DFT results

Formula & Symmetry & System & Functional & Remark & E_form [eV] \\
\hline
Hf3VC2As2 & P3m1 & neutral hafnium vacancy (site 1 of 3), 32-atom supercell, referenced to the pure elements & PET-MAD-S 1.6 (machine-learned potential) & - & 5.0 \\
Ti2PdSi2 & P4/mbm & neutral Pd-on-Ti antisite, 30-atom cell, from the pure elements & PET-OMat-S (machine-learned potential) & - & 1.0 \\
titanium molybdenum nitride (TiMoN2) & P6_3/mmc & neutral molybdenum vacancy, 32-atom supercell, referenced to the pure elements & MACE-MPA-0 (machine-learned potential) & - & 1.7 \\
Sc8C3Se3O & R-3m & neutral Sc interstitial, 30-atom cell, from the pure elements & DFT (r2SCAN) & - & 2.9 \\
ruthenium platinum palladium silicide (Ru3PtPd2Si3) & Pm & neutral platinum vacancy, 36-atom supercell, referenced to the pure elements & PET-OMAD-S (machine-learned potential) & - & 1.4 \\
Ti3SiO8 & P2/m & neutral titanium antisite on the silicon site, 48-atom supercell, referenced to the pure elements & MACE-MPA-0 (machine-learned potential) & - & -1.4 \\
potassium strontium tin chloride (K2SrSnCl6) & R3 & neutral lithium at an interstitial site, 30-atom supercell, referenced to the pure elements & PET-OMat-S (machine-learned potential) & - & -0.2 \\
Ta2Pt9Ag intermetallic & P4/mmm & neutral platinum vacancy (site 4 of 4), 24-atom supercell, referenced to the pure elements & MACE-MPA-0 (machine-learned potential) & - & 1.5 \\
GaBPSb & Cm & neutral antimony vacancy (site 2 of 3), 24-atom supercell, referenced to the pure elements & rev-vdW-DF2 & doubtful: it includes the strain energy of another functional's geometry & 1.1 \\
Ga3Al3P4Sb2 & Cm & neutral gallium self-interstitial, 36-atom supercell, referenced to the pure elements & r2SCAN+rVV10 & doubtful: it includes the strain energy of another functional's geometry & 3.1 \\
Zr4ZnGa & P4/mcc & neutral Zr-on-Zn antisite, 24-atom cell, from the pure elements & PET-OMat-S (machine-learned potential) & - & 1.1 \\
Mn2Fe3Ni3 & P4mm & neutral Mn vacancy (next to 4 Fe and 8 Ni), 32-atom cell, from the pure elements & MACE-MPA-0 (machine-learned potential) & - & 1.9 \\
GeSi3C3Sn & P3m1 & neutral Ge interstitial, 48-atom cell, from the pure elements & PET-OMat-S (machine-learned potential) & doubtful: the cells may differ in a second way, such as a distortion that only some of them made, so their differences needn't come from the stated change & 0.0 \\
In6Ga2As7Sb & Cm & neutral Sb-on-In antisite (site 3 of 6), 48-atom cell, from the pure elements & DFT (PBEsol) & - & 1.8 \\
BaCaMg intermetallic & I4mm & neutral calcium vacancy, 27-atom supercell, referenced to the pure elements & DFT (PBEsol) & - & 1.2 \\
Ta5Ga2Si & Fmmm & neutral Si vacancy, 32-atom cell, from the pure elements & PET-OMAD-S (machine-learned potential) & - & 4.7 \\
Pd7Ag5 intermetallic & Pmm2 & neutral silver vacancy (next to 5 Ag and 7 Pd), 36-atom supercell, Pd-rich conditions & hybrid DFT (HSE06) & doubtful: it includes the strain energy of another functional's geometry & 1.2 \\
Mg4PdAg2 intermetallic & R-3m & neutral magnesium antisite on the palladium site, 28-atom supercell, referenced to the pure elements & TPSS & doubtful: it includes the strain energy of another functional's geometry & 1.5 \\
PdAuSnBi & P3m1 & neutral Pd-on-Au antisite, 36-atom cell, from the pure elements & DFT (PBEsol) & - & -0.5 \\
hafnium indium nitride (Hf2InN) & P6_3/mmc & neutral carbon at an interstitial site, 32-atom supercell, referenced to the pure elements & r2SCAN+SOC & doubtful: it includes the strain energy of another functional's geometry & 1.4 \\
gallium aluminum phosphide (GaAl7P8) & P3m1 & neutral lithium at an interstitial site, 48-atom supercell, referenced to the pure elements & SCAN+rVV10 & doubtful: it includes the strain energy of another functional's geometry & 0.6 \\
Y3PtPd2Sn3 intermetallic & P31m & neutral platinum antisite on the palladium site, 27-atom supercell, referenced to the pure elements & hybrid DFT (HSE06) & doubtful: it includes the strain energy of another functional's geometry & -0.5 \\
IrAgCu2Al4 intermetallic & P3m1 & neutral aluminum antisite on the iridium site, 32-atom supercell, referenced to the pure elements & DFT (PBEsol) & - & 3.1 \\
Co3AuN & Pm-3m & neutral Co vacancy, 35-atom cell, from the pure elements & MACE-MPA-0 (machine-learned potential) & - & 0.6 \\